1. wurtzite beryllium oxide, ε_biax = +1.5% in the (11-20) plane: PBEsol energy relative to the unstrained cell 4.204 meV/atom, mean in-plane stress, positive in tension 7.231 GPa
2. intermetallic AuAgIn3Sn (No. 25), P = 3 GPa: HISS density of states within about 0.2 eV of the Fermi level 0.264 states/eV per atom
3. Ca2PtH4 (I4/mmm): BEEF-vdW theoretical band gap 0.38 eV
4. intermetallic CdInGa4 (No. 119): vdW-DF-cx volume 21.2 Å³ per atom
5. Zr2SnSe3S3 (No. 1): rVV10 lowest optical phonon at the zone centre (negative if imaginary) 35.61 cm⁻¹
6. RbScTe2 (rubidium scandium telluride) (No. 166): TASK theoretical band gap 1.76 eV
7. CoNiAgIr (Pmm2), -1% uniaxial strain along [010]: HSE06 density of states within about 0.2 eV of the Fermi level 0.332 states/eV per atom, spin polarisation near the Fermi level -19.60 %, largest spin moment on one atom 2.356 μB, energy relative to the unstrained cell 1.064 meV/atom, uniaxial stress, positive in tension -2.444 GPa
8. CuZn2AlS4 (copper zinc aluminum sulfide) (No. 121): PET-OMAD-S (machine-learned potential) bulk modulus 81 GPa
9. HfNi5Al4 (P4/mmm): HISS+SOC density of states within about 0.2 eV of the Fermi level 0.371 states/eV per atom
10. Nb2TiNi (P4mm): MACE-MPA-0 (machine-learned potential) (remark: doubtful: the cell is unstable against strain in DFT) elastic constant C11 221.6 GPa, elastic constant C12 122.0 GPa, elastic constant C13 147.1 GPa, elastic constant C33 235.6 GPa, elastic constant C44 41.22 GPa
11. ScLuS2BrCl (No. 25): rVV10 energy of formation -2.17 eV per atom
12. ThMgIBr5 (No. 8): r2SCAN+D3(BJ) energy of formation -1.93 eV per atom
13. intermetallic TaPd2Al (No. 123), ε_biax = +2% in the (001) plane: LDA volume 14.7 Å³ per atom
14. HfIrGe (hafnium iridium germanide) (No. 187): HSE06 bulk modulus 205 GPa
15. intermetallic Y4CuZn (No. 123), in the Y4AgZn lattice: r2SCAN mean distance to the nearest neighbour 3.057 Å, mean distance from the Cu site to its 8 nearest neighbours 3.038 Å
16. intermetallic Li3MgSc4Pt4 (No. 2): PBEsol longitudinal speed of sound in a polycrystal 4.213 km/s, transverse speed of sound in a polycrystal 2.073 km/s, elastic Debye temperature 269.3 K
17. GaAg2BSe4 (No. 82): PBEsol volume 21.4 Å³ per atom
18. ordered PbGeSe0.5S0.5Te (No. 6): r2SCAN mean electron mass 0.34 electron masses
19. TaRuAs (tantalum ruthenium arsenide) (No. 216): PBEsol volume 17.2 Å³ per atom
20. Rb3K3Te2F2 (Fmmm): PET-MAD-S 1.6 (machine-learned potential) bulk modulus 22 GPa
21. CdPbF6 (cadmium lead fluoride) (No. 148), ε_biax = +1.5% in the (0001) plane: LDA energy relative to the unstrained cell 0.697 meV/atom, mean in-plane stress, positive in tension 0.492 GPa
22. intermetallic Li5CdCu4 (No. 65): r2SCAN (remark: without LO-TO splitting) top optical phonon 440 cm⁻¹
23. MgPdCuGe (F-43m): MACE-MPA-0 (machine-learned potential) (remark: without LO-TO splitting) top optical phonon 243 cm⁻¹
24. ordered Cd0.25Mg0.75S0.5Te0.5 (No. 6), (001) in-plane biaxial strain of +1.5%, no out-of-plane cell relaxation: LMBJ theoretical smallest direct gap 2.171 eV
25. CaSnSeO6 (P312): r2SCAN density 4.884 g/cm³, mean distance to the nearest neighbour 1.903 Å, lattice constant a 5.119 Å, lattice constant c 5.001 Å, mean distance from the Ca site to its 6 nearest neighbours 2.391 Å
26. ordered Zr0.5Ti3.5CN (No. 44): PBEsol volume 12.9 Å³ per atom
27. intermetallic Ta2AgAl5 (No. 123): HSE06 density of states within about 0.2 eV of the Fermi level 0.417 states/eV per atom
28. NaKTe (sodium potassium telluride) (No. 216): AK13 mean electronic relative permittivity 2.873, long-wavelength refractive index (mean over directions) 1.695, birefringence (extraordinary less ordinary index) 0.000
29. ordered Ga0.5Al0.5Sb (No. 11): MS2 (remark: doubtful) mean electron mass 0.20 electron masses
30. NaLiZrSe3 (sodium lithium zirconium selenide) (No. 12), (001) in-plane biaxial strain of +1.6%, no out-of-plane cell relaxation: DD-RSH-CAM theoretical band gap 2.38 eV
31. NaLi3TiS4 (sodium lithium titanium sulfide) (No. 215): PBEsol lowest optical phonon at the zone centre (negative if imaginary) 101.2 cm⁻¹, mean electronic relative permittivity 3.641, long-wavelength refractive index (mean over directions) 1.908, birefringence (extraordinary less ordinary index) 0.000
32. intermetallic TaAlCu4 (No. 216): PBEsol bulk modulus 175 GPa